DFT results

| compound | case | method | remark | result |
|---|---|---|---|---|
| amorphous SiO2 with 4.1 OH per nm² | reaction O-H* + RuO4 → O-RuO3(OH)* at a full inhibitor layer of (dimethylamino)dimethyl(octyl)silane (bound by SiMe2(nOct)(NMe2) + H* → SiC10H23* + C2H7N; 2.8 per nm²), 1.45 nm² cell | optB88-vdW//r2SCAN+rVV10 | not checked against measurements; one patch of a glass that a learned potential made; the slab has a lower form | reaction energy to the adsorbed products, relative to the separated reactants 1.18 eV |
| OH-terminated amorphous HfO2 (6.7 OH nm⁻²) | reaction O-H* + ZrCp(NMe2)3 → O-Zr(C5H5)(NMe2)2* + HNMe2 (ZrCp(NMe2)3 = (cyclopentadienyl)tris(dimethylamido)zirconium) at a full inhibitor layer of (dimethylamino)trimethylsilane (bound by SiMe3(NMe2) + H* → SiC3H9* + C2H7N; 2.5 per nm²), less one molecule per cell,, 1.19 nm² cell | rev-vdW-DF2//r2SCAN+rVV10 | not checked against measurements; one patch of a glass that a learned potential made | reaction energy to the adsorbed products, relative to the separated reactants -0.79 eV |
| clean Ru(0001) | reaction Ru(tmm)(CO)3 → Ru(tmm)(CO)2* + CO* (Ru(tmm)(CO)3 = tricarbonyl(trimethylenemethane)ruthenium) at a full inhibitor layer of (tert-butyl)(dimethylamino)dimethylsilane (bound by SiMe2(tBu)(NMe2) → SiC8H20N* + ½ H2; 1.9 per nm²), 1.57 nm² cell | optB88-vdW//r2SCAN+rVV10 | not checked against measurements; the inhibitors move aside, over an unknown barrier | reaction energy to the adsorbed products, relative to the separated reactants -1.61 eV |
| bare (100) face of TiN | reaction Hf(MeCp)2Me2 → C14H19Hf* + H* (by C-H scission, on the surface's metal atoms; Hf(MeCp)2Me2 = dimethylbis(methylcyclopentadienyl)hafnium), 1.78 nm² cell | optB88-vdW//r2SCAN+rVV10 | not checked against measurements; other bonds change too | reaction energy from the separated reactants to the adsorbed products, with the surface annealed -0.86 eV |
| clean W(110) | reaction HfCp2Me2 → Hf(C5H5)2Me* + Me* (HfCp2Me2 = bis(cyclopentadienyl)dimethylhafnium) at a full inhibitor layer of aniline (bound by aniline → C6H6N* + ½ H2; 2.7 per nm²), less one molecule per cell,, 1.48 nm² cell | rev-vdW-DF2//r2SCAN+rVV10 | not checked against measurements | reaction energy to the adsorbed products, relative to the separated reactants -0.67 eV |
| clean Cu(111) | reaction Hf(NMe2)4 → Hf(NMe2)3* + NMe2* (Hf(NMe2)4 = tetrakis(dimethylamido)hafnium) at a full inhibitor layer of butanoic acid (bound by nPrCOOH → C4H7O2* + ½ H2; 6.1 per nm²), less one molecule per cell,, 1.48 nm² cell | optB88-vdW//r2SCAN+rVV10 | not checked against measurements; a surface atom is drawn up, over an unknown barrier; the inhibitors move aside, over an unknown barrier | reaction energy to the adsorbed products, relative to the separated reactants 1.79 eV |
| β-Si3N4(0001) with 6.0 OH and 6.0 NH per nm², carrying the product of O-H* + Mo(C6H6)2 → O-Mo(C6H6)(C6H6·H)* | reaction Mo(C6H6)(C6H6·H)* + H2 → Mo(C6H6·H)(H2)* + C6H6 (with the co-reactant's H-H bond parted), 1.50 nm² cell | HSE06-D3(BJ)//r2SCAN+rVV10 | not checked against measurements; the slab has a lower form | reaction energy to the adsorbed products, relative to the separated reactants -0.10 eV; reaction energy to the fully separated products, referenced to the separated reactants 0.32 eV; energy cost of desorbing the volatile by-product 0.42 eV |
| wurtzite-type CoO(0001) surface with a bridging OH coverage of 5.7 nm⁻² (model of the native oxide of Co) | reaction [C4H10O3P]* + Ru(tmm)(CO)3 → [C4H10O3P]Ru(tmm)(CO)2* + CO (Ru(tmm)(CO)3 = tricarbonyl(trimethylenemethane)ruthenium) at a full inhibitor layer of butylphosphonic acid (bound by BuPO3H2 → PC4H10O3* + H*; 2.8 per nm²), 1.40 nm² cell | r2SCAN+rVV10 | not checked against measurements | reaction energy to the adsorbed products, relative to the separated reactants 0.85 eV; reaction energy to the fully separated products, referenced to the separated reactants 0.83 eV |